Simulation summary

Nb5Ru6Pd [Immm], (001) surface, 19.1 Å film / LDA / calculated bandgap energy 0.00 eV